(11-20)-oriented CePdSb surface [No. 194], 4.6 Å thick
functional: DFT-PBEsol
surface energy: 1.1 J/m²